Simulation summary

acetylacetone (enol) adsorbed on Si0.5Ge0.5(100), with OH on each dimer's Si and H on its Ge, on alternate sides of the row, coverage 0.82 per nm², intact; r²SCAN+rVV10 (remark: one random arrangement of the alloy; at best metastable, as a reacted form is lower in r2SCAN+rVV10); net Bader charge on the adsorbate 0.04 e; vacuum level shift on adsorption -0.56 eV
bare GaN(10-10), Cl atom (bonded to Ga of the surface) of reacted SiH2Cl2 (split into ClH2Si (on Ga and N) and Cl (on Ga)), coverage 1.01 per nm²; PBEsol ΔSCF on r²SCAN+rVV10 geometries (remark: its lab check passed, but had no case like this; other products may be lower); core-level Cl 2p3/2 binding energy (from the vacuum level of the adsorbate-free surface, calibrated to one measured line) 203.81 eV